First-principles data

1. Rb$_3$CrTe$_4$ (space group I-43m): GGA-PBEsol total magnetic moment per atom 0.1 Bohr magnetons per atom
2. TaCo$_2$Ni (space group I-4m2): r²SCAN total magnetic moment per atom 0.5 Bohr magnetons per atom